[rev-vdW-DF2] Cu(111) (clean surface), ordered monolayer of the thiol C6H6S (R-SH → RS* + ½ H2, R = phenyl), surface density 3.64 molecules per nm², 1 in each cell (remark: this kind of calculation missed its lab check; without the metal adatoms that real thiolates bind): monolayer height, measured from the uncoated surface's highest atom to the molecules' highest atom with H omitted = 5.1 angstrom
[rev-vdW-DF2] Ru(0001) (clean surface), ordered monolayer of the thiol C12H10S (R-SH → RS* + ½ H2, R = biphenyl-4-yl), surface density 3.17 molecules per nm², 1 in each cell (remark: this kind of calculation missed its lab check): monolayer height, measured from the uncoated surface's highest atom to the molecules' highest atom with H omitted = 7.8 angstrom